## low-density amorphous InGaZnO4 (5.24 g/cm³), O atom (bonded to 2 In, 1 Ga and 1 Zn; 2.82 Å from the defect) at interstitial H (charge -1; as a hydroxyl; nearest metals In at 2.6 Å, In at 2.6 Å, Ga at 2.7 Å, Ga at 2.8 Å and In at 2.8 Å)
HSE06 on r2SCAN geometries results
remark: such values missed their lab check; a learned potential made the glass; metals trap two of the electrons, and in HSE06 such forms are almost never as stable as charge +1
quadrupole coupling C_Q of ¹⁷O: -1.88 MHz